Simulation summary

α-cristobalite SiO2(101) with a single-silanol surface concentration of 4.9 × 10¹⁴ cm⁻², reaction O-Zr(C5H5)(NMe2)2* + H2O2 → O-Zr(C5H5)(NMe2)(OOH)* + HNMe2 (co-reactant's ligand exchange; following O-H* + ZrCp(NMe2)3 → O-Zr(C5H5)(NMe2)2* + HNMe2; the grafted Zr is bonded to one O of the surface), 1.63 nm² supercell | HSE06-D3(BJ)//r²SCAN+rVV10 | theoretical HOMO–LUMO gap of the thin slab before reaction (including surface states) 4.97 eV | top of the slab's occupied states referenced to vacuum before the step -5.95 eV | slab LUMO energy relative to vacuum before the reaction step -0.98 eV | theoretical thin-slab band gap including surface states at the transition state 4.23 eV | theoretical thin-slab band gap with surface states for the product surface after any gaseous product has desorbed 5.04 eV | highest occupied level of the slab relative to the vacuum level after the reaction and removal of any gaseous product -6.28 eV